DFT results

| formula | space group | system | theory | remark | result |
|---|---|---|---|---|---|
| kesterite-type Cu2ZnGeSe4 | - | - | DFT (PBEsol) | doubtful: the k-points may have missed a band edge, or a crossing of bands | computed gap between the highest occupied and lowest unoccupied levels 0.032 eV |
| Y2Si2O7 | - | (110)-oriented film, thickness ≈ 11 Å, S substituted for the outermost O | WC | - | computed energy band gap 4.12 eV |
| beta-MoB | Cmcm | (001) surface, 9.2 Å film | r2SCAN meta-GGA | - | E_vac − E_F 4.27 eV |
| fluorite-type Al2Cu (110) surface | - | film thickness 10.1 Å | DFT (PBEsol) | - | DOS near E_F (about ±0.2 eV) 0.336 states/eV per atom |